First-principles data

At the LDA level, C₁₄H₈Te₂ (space group No. 14) shows a hole eff. mass (directional harmonic avg.) of 1.982 m0.